Simulation summary

With rev-vdW-DF2, we obtain for Hf2ZrSn2Se10 in P-3m1 (remark: doubtful: the gap is so narrow that the bands may be inverted) a hole effective mass (harmonic mean over directions) of 0.550 m_0.

With GLLB-SC, we obtain for CdZn5STe3Se2 in Pm (on the lattice of MgZn5STe3Se2) a hole effective mass (harmonic mean over directions) of 0.280 m_0.

Calculations on 3R-AgInO2 (-3% biaxial strain in the (11-20) plane, other dimensions held) with GAM (remark: doubtful) yield a hole effective mass (harmonic mean over directions) of 1.472 m_0.

Calculations on SnTeS4 in P2/m (+4.5% shear strain between [100] and [010]) with HSE06+D3 (remark: doubtful) yield a hole effective mass (harmonic mean over directions) of 0.655 m_0.

Calculations on Cu2ZnSiS2Se2 in Fmm2 with HLE16 (remark: doubtful) yield a hole effective mass (harmonic mean over directions) of 0.942 m_0.

Calculations on InB3N4 in Amm2 (+1.5% biaxial strain in the (010) plane) with TPSS yield a hole effective mass (harmonic mean over directions) of 0.484 m_0, an E(ε) − E(0) of 6.323 meV atom⁻¹ and a mean biaxial stress (tension positive) of 6.996 GPa.

With rev-vdW-DF2, we obtain for HfZr2S3Se3 in Cm a hole effective mass (harmonic mean over directions) of 0.292 m_0.

With LDA, we obtain for MgTl2CdF6 in P4/mmm (remark: doubtful) a hole effective mass (harmonic mean over directions) of 0.896 m_0.

Calculations on C5H10N2O5 in C2/c (at 1 GPa) with rVV10 (remark: doubtful) yield a hole effective mass (harmonic mean over directions) of 8.377 m_0.

With r2SCAN, we obtain for CsZnAs3O6 in R3 (remark: doubtful) a hole effective mass (harmonic mean over directions) of 1.307 m_0.

Calculations on HfSSe in C2/m with r²SCAN+D3(BJ) yield a hole effective mass (harmonic mean over directions) of 0.303 m_0.

With PBEsol, we obtain for MgCu2SiTe4 in I-42m a hole effective mass (harmonic mean over directions) of 0.198 m_0.

With r2SCAN, we obtain for CdHg3Zn4S8 in P3m1 a hole effective mass (harmonic mean over directions) of 0.397 m_0, a GH of 22.07 GPa, an E_VRH of 59.59 GPa, an elastic tensor component C11 of 92.14 GPa and an elastic tensor component C12 of 50.72 GPa.

Calculations on SnSiO4 in P4_122 with PBEsol (remark: doubtful) yield a hole effective mass (harmonic mean over directions) of 2.965 m_0.

Calculations on Ca3AlN3 in Cmcm with PBEsol (remark: doubtful: the gap is so narrow that the bands may be inverted) yield a hole effective mass (harmonic mean over directions) of 0.926 m_0.

With r²SCAN+D3(BJ), we obtain for C14H12O8S4 in P-1 (at 3 GPa) a hole effective mass (harmonic mean over directions) of 2.246 m_0.

Calculations on Ba4SnGe3O12 in P1 (+2% biaxial strain in the (001) plane, other dimensions held) with r2SCAN yield a hole effective mass (harmonic mean over directions) of 3.355 m_0 and a mean biaxial stress (tension positive) of 2.446 GPa.

With PBEsol, we obtain for CsLaO2 in R-3m a hole effective mass (harmonic mean over directions) of 1.070 m_0.

With MVS, we obtain for Pt5O8 in F-43m (remark: doubtful: the gap is so narrow that the bands may be inverted) a hole effective mass (harmonic mean over directions) of 2.736 m_0.

With LDA, we obtain for WMo3Se8 in P-6m2 (-1% biaxial strain in the (0001) plane) a hole effective mass (harmonic mean over directions) of 1.158 m_0.

Calculations on NaGeP in R3m with r2SCAN yield a hole effective mass (harmonic mean over directions) of 0.449 m_0.

With HSE06+D3, we obtain for C18H12N4 in P-1 (at 0.5 GPa) (remark: doubtful) a hole effective mass (harmonic mean over directions) of 0.794 m_0.

Calculations on CdIn4Se7 in C2/c with r2SCAN (remark: doubtful) yield a hole effective mass (harmonic mean over directions) of 0.542 m_0.

With PBEsol, we obtain for Li2HgSiS2Se2 in Aem2 a hole effective mass (harmonic mean over directions) of 1.175 m_0 and a configurational energy (Fmm2 ordering taken as zero) of 1.977 meV atom⁻¹.